With DFT (r2SCAN), we obtain for ordered CoNiGe$_{0.5}$Si$_{0.5}$ (P4/mmm) (keeping the Ni$_2$Pd$_2$GeSi lattice) a magnetization M of 0.16 μB per atom.